Computed values

## monoclinic CuAl(001)/cubic PbS(100)
r2SCAN+rVV10 results
remark: this method failed a lab check: work of separation
work per unit area to separate the interface into two free surfaces: 1.22 J/m²

## Pm-3m TmIn3(110) on I-42d AgInTe2(110)
r2SCAN+rVV10 results
remark: this method failed a lab check: work of separation
work per unit area to separate the interface into two free surfaces: 1.33 J/m²

## Ta(110) coating on Hf-terminated SrHfO₃(101) (orthorhombic perovskite type)
r2SCAN+rVV10 results
remark: this method failed a lab check: a work of adhesion's change between two substrates
reversible work per unit area to separate the interface into two free surfaces: 1.99 J/m²
interfacial work of adhesion (bounded above by 2γ of the metal): 1.99 J/m²
contact angle: 108 deg

## tetragonal HgCdTe₂(100) [zincblende (110)]/trigonal SrMg₂N₂(0001)
r2SCAN+rVV10 results
work per unit area to separate the interface into two free surfaces: 0.60 J/m²
shortest distance across the interface: 2.15 Å
interface dipole barrier: 1.14 eV

## tetragonal HgCdTe₂(100) [zincblende (110)]/cubic SrTiO₃(110)
r2SCAN+rVV10 results
work per unit area to separate the interface into two free surfaces: 0.39 J/m²
shortest distance across the interface: 2.22 Å
interface dipole barrier: 0.40 eV

## cubic NiSi₂(110)/cubic Lu₂O₃(110)
r2SCAN+rVV10 results
remark: this method failed a lab check: work of separation
work per unit area to separate the interface into two free surfaces: 1.61 J/m²

## Pnma CaTiO3(001) on P-43m Cu3TaS4(110)
r2SCAN+rVV10 results
work per unit area to separate the interface into two free surfaces: 0.94 J/m²
shortest distance across the interface: 1.90 Å
interface dipole barrier: -0.21 eV

## cubic Al(111)/hexagonal Zr(0001)
r2SCAN+rVV10 results
work per unit area to separate the interface into two free surfaces: 3.22 J/m²
shortest distance across the interface: 2.72 Å
Φ(film) − Φ(substrate): -0.29 eV